Calculated properties

crystal  symmetry  method  cell volume per atom [Å³/atom]
Mg2ScPd3  P4/mmm  r2SCAN  16.5